DFT results

Within r2SCAN + T-matrix and Boltzmann transport, Co on Si's site in zinc-blende GeSi [F-43m] (ordered model, neutral, 1 unpaired electron) (remark: this method missed its lab check; leaves out scattering by the defect's spin or reorientation; rough, as its electronic state depends on the k-points; the real, disordered material conducts heat much less well) is found to have a defect density required to reduce the lattice thermal conductivity by 10% at room temperature of 6.8e+17 cm⁻³ and a defect density required to reduce the lattice thermal conductivity by 50% at room temperature of 1.7e+19 cm⁻³.
Within PBEsol (partly with r2SCAN force constants) + T-matrix and Boltzmann transport, Pd at the Si position in 4H-silicon carbide (4H, hex. Si site, net charge +2, excl. free-carrier scattering, orientation avg.) (remark: the same calculation in r2SCAN missed its lab check on dopants that give free carriers; the defect's scattering is probably a little low; from a small supercell, whose images affect the defect strongly) is found to have a defect density required to reduce the lattice thermal conductivity by 10% at room temperature of 1e+18 cm⁻³ and a defect density required to reduce the lattice thermal conductivity by 50% at room temperature of 4e+19 cm⁻³.
Ce at the Al position in wurtzite aluminum nitride [P63mc, hexagonal] (zero charge, 1 unpaired e⁻, directional avg.) was studied in PBEsol (partly with r2SCAN force constants) + T-matrix and Boltzmann transport (remark: the same calculation in r2SCAN missed its lab check; leaves out scattering by the defect's spin or reorientation; sensitive to a small gap between the defect's levels), where its defect density required to reduce the lattice thermal conductivity by 10% at room temperature equals 1.6e+18 cm⁻³ and its defect density required to reduce the lattice thermal conductivity by 50% at room temperature equals 3.7e+19 cm⁻³.
H at the As position in cubic indium arsenide [F-43m, cubic] (charge-neutral defect, H relaxed from the lattice site to an interstitial-like position next to a vacancy) was studied in HSE06 (partly with r2SCAN force constants) + T-matrix and Boltzmann transport (remark: the same calculation in r2SCAN missed its lab check; from a small supercell, whose images affect the defect strongly), where its defect density required to reduce the lattice thermal conductivity by 10% at room temperature equals 3e+18 cm⁻³ and its defect density required to reduce the lattice thermal conductivity by 50% at room temperature equals 4.9e+19 cm⁻³.
Within HSE06 (partly with r2SCAN force constants) + T-matrix and Boltzmann transport, Co on Hf's site in monoclinic HfO2 [P21/c] (charge -2, 3 unpaired electrons, no free-carrier scattering, averaged over directions) (remark: the same calculation in r2SCAN missed its lab check on dopants that give free carriers; the defect's scattering is probably a little low; leaves out scattering by the defect's spin or reorientation; the host's anharmonic force constants fit less well than usual) is found to have a defect density required to reduce the lattice thermal conductivity by 10% at room temperature of 6.8e+19 cm⁻³ and a defect density required to reduce the lattice thermal conductivity by 50% at room temperature of 1e+21 cm⁻³.
C at the O position in tetragonal germanium dioxide (charge state -1, 1 unpaired electron, free-carrier scattering neglected, directionally averaged) was studied in PBEsol (partly with r2SCAN force constants) + T-matrix and Boltzmann transport (remark: the same calculation in r2SCAN missed its lab check on dopants that give free carriers; the defect's scattering is probably a little low; leaves out scattering by the defect's spin or reorientation), where its defect density required to reduce the lattice thermal conductivity by 10% at room temperature equals 1.2e+20 cm⁻³.
Within PBEsol (partly with r2SCAN force constants) + T-matrix and Boltzmann transport, B at the Zn position in indium gallium zinc oxide [R3m, rhombohedral] (ordered structure, charge state +1, phonon-carrier scattering neglected, directionally averaged) (remark: the same calculation in r2SCAN missed its lab check on dopants that give free carriers; the defect's scattering is probably a little low; the real, disordered material conducts heat much less well) is found to have a defect density required to reduce the lattice thermal conductivity by 50% at room temperature of 8e+20 cm⁻³.
Fe in an interstitial position in wurtzite zinc oxide [P63mc, hexagonal] (q = +2, S = 4/2, without phonon–carrier scattering, orientational average) was studied in HSE06 (partly with r2SCAN force constants) + T-matrix and Boltzmann transport (remark: the same calculation in r2SCAN missed its lab check on dopants that give free carriers; the defect's scattering is probably a little low; leaves out scattering by the defect's spin or reorientation), where its defect density required to reduce the lattice thermal conductivity by 10% at room temperature equals 7.4e+18 cm⁻³ and its defect density required to reduce the lattice thermal conductivity by 50% at room temperature equals 1.2e+20 cm⁻³.
Within r2SCAN + T-matrix and Boltzmann transport, interstitial P in α-Al2O3 [R-3c] (charge -1, no free-carrier scattering, averaged over directions) (remark: this method missed its lab check on dopants that give free carriers; the defect's scattering is probably a little low) is found to have a defect density required to reduce the lattice thermal conductivity by 10% at room temperature of 1.3e+19 cm⁻³ and a defect density required to reduce the lattice thermal conductivity by 50% at room temperature of 2e+20 cm⁻³.
Within PBEsol (partly with r2SCAN force constants) + T-matrix and Boltzmann transport, Ge on As's site in zinc-blende AlAs [F-43m] (charge +1, 2 unpaired electrons, no free-carrier scattering) (remark: the same calculation in r2SCAN missed its lab check on dopants that give free carriers; the defect's scattering is probably a little low; leaves out scattering by the defect's spin or reorientation; rough, as its electronic state depends on the k-points; sensitive to a small gap between the defect's levels) is found to have a defect density required to reduce the lattice thermal conductivity by 10% at room temperature of 6.3e+18 cm⁻³ and a defect density required to reduce the lattice thermal conductivity by 50% at room temperature of 8.3e+19 cm⁻³.
Within r2SCAN + T-matrix and Boltzmann transport, W in an interstitial position in c-boron nitride (uncharged) (remark: this method missed its lab check) is found to have a defect density required to reduce the lattice thermal conductivity by 10% at room temperature of 9.3e+17 cm⁻³ and a defect density required to reduce the lattice thermal conductivity by 50% at room temperature of 1.4e+19 cm⁻³.